DFT results

* barium scandium aluminum oxide Ba₂Sc₅Al₃O₂ (space group I4/mmm): DFT (PBEsol) ρ 3.88 g cm⁻³, formation energy ΔE_cp relative to the most competing phases 67 meV per atom, N(E_F) 0.29 per eV per atom
* Ra(NO₃)₂ (space group Pnma): hybrid DFT (HSE06) theoretical direct gap E_g^dir 5.29 eV
* LiTlBa2Mg4W2O8(PO4)4 (space group C2): r2SCAN+rVV10 theoretical direct gap E_g^dir 2.97 eV
* KBaNiUO₆ (space group P4/nmm): r2SCAN+U magnetization M 0.00 μ_B/atom
* calcium gold carbide Ca₂AuC₈ (space group C2/m): DFT (r2SCAN) ρ 3.97 g cm⁻³, formation energy ΔE_cp relative to the most competing phases 62 meV per atom, E_coh per atom 6.38 eV/atom, N(E_F) 0.30 per eV per atom
* Ag₂HgSiSeS₃ (space group Cm): hybrid DFT (HSE06) magnetization M 0.00 μ_B/atom
* platinum iridium oxide PtIrO₄ (space group Cmmm): DFT (r2SCAN) (remark: the magnetic order is undecided) magnetization M 0.00 μ_B/atom
* Lu₂MgGeO₆ (space group P2₁/c): hybrid DFT (HSE06) (remark: without LO-TO splitting) highest Γ-point phonon frequency 699 cm-1
* BiCu15CdZn8Ge7S32 (space group P1): r2SCANh average volume per atom 19.1 Å³ per atom
* Fe-Ni-Rh compound FeNi₅Rh₂ (space group I4/mmm): DFT (r2SCAN) average volume per atom 11.7 Å³ per atom
* NiZr2N2Se2 (space group R-3m): DFT (r2SCAN) maximum atomic magnetic moment μ_max 1.37 μB, saturation magnetization 0.00 T, energy change from FM to the most stable non-FM ordering -5 meV per magnetic atom
* cobalt iron telluride CoFe₄Te₄ (space group Pmm2): DFT (r2SCAN) ρ 6.58 g cm⁻³, E_coh per atom 3.70 eV/atom
* shandite-type Pd₃Pb₂S₂: DFT (r2SCAN) E_f -0.48 eV/atom
* Cs₆ZrTeF₈ (space group Fm3̄m), (110) facet: band alignment in G0W0 (on r2SCAN's bands) (remark: about 1.5 eV more on a face of like energy; the crystal distorts in a learned potential) ionisation potential of the most stable crystal face from one-shot GW 3.34 eV, E_vac − E_CBM (G_0W_0) -0.96 eV
* beryllium phosphide BeP₂ (space group C2/c): r2SCAN+rVV10 bulk elastic modulus 97 GPa
* lithium gallium nitride Li₃GaN₂ (space group Ia3̄): a learned potential, on slabs that it relaxed and DFT didn't average surface energy of the equilibrium crystal shape from slabs relaxed with a machine-learned potential rather than DFT 1.04 J m-2, area fraction of the dominant facet family in the Wulff shape (MLIP-relaxed slabs, no DFT relaxation) 100 %, flatness of the Wulff polyhedron based on surface slabs relaxed only with a machine-learned force field 1, equilibrium morphology elongation (slabs optimised with an ML potential, not with DFT) 1, sphericity of the equilibrium crystal shape from slabs relaxed with a machine-learning potential rather than DFT 0.85
* lanthanum copper silicide LaCu₂Si (space group P6₃/mmc), (112̄4) facet: DFT (r2SCAN) electron work function 3.51 eV
* Sc₆Mg₆ReAu₁₁Sn₁₂ (space group Pm): DFT (r2SCAN) bulk elastic modulus 89 GPa
* potassium ruthenium antimonide KRu₂Sb₂ (space group I4/mmm): r2SCAN+rVV10 shear modulus 28 GPa, E-modulus 71 GPa
* gallium aluminum oxide GaAl₅O₉ (space group C2/m), (100) facet: the study of adsorption in HSE06+D4 (starting from r2SCAN's structures) E_ads(F) from HSE06+D4 2.81 eV
* Na-Pt compound NaPt₈ (space group C2/m), (111) facet: DFT (r2SCAN) electron work function 4.57 eV
* copper vanadium oxide Cu₃VO₄ (space group C2/c): r2SCAN+U bulk elastic modulus 82 GPa
* thorium carbide Th₂C (space group R3̄m), (101̄4) facet: r2SCAN+rVV10 electron work function 3.08 eV
* Hf-Pd-Pt compound Hf₂Pd₄Pt₉ (space group P6₃/mcm): DFT (r2SCAN) bulk elastic modulus 235 GPa
* barium lead hafnium oxide BaPbHf₂O₆ (space group R3), (011̄5) facet: DFT (r2SCAN) surface energy γ 1.28 J m-2
* HgZnSi2As4 (space group I-4): DFT (r2SCAN) ρ 5.68 g cm⁻³, formation energy ΔE_cp relative to the most competing phases 28 meV per atom, E_coh per atom 3.00 eV/atom
* calcium magnesium cadmium telluride CaMgCdTe₃ (space group Cc): hybrid DFT (HSE06) theoretical direct gap E_g^dir 2.90 eV, theoretical E_g (with SOC) 2.69 eV
* Na5In2Ga3O10 (space group I-4): r2SCAN+rVV10 ρ 4.39 g cm⁻³, formation energy ΔE_cp relative to the most competing phases 92 meV per atom, E_coh per atom 4.37 eV/atom
* V-Ru compound V₂Ru (space group I4/mmm), (110) facet: DFT (r2SCAN) surface energy γ 3.06 J m-2
* Ba2YAlO5 (space group P21/m): DFT (r2SCAN) E_f -3.35 eV/atom
* ZrNbGa4 (space group Cmcm), (001) surface, sites: 2: RPA, on RPBE's structures adsorption energy of CO in the random phase approximation -1.38 eV
* Ti₈CdB₁₄Sb (space group P3m1): DFT (r2SCAN) E_f -0.98 eV/atom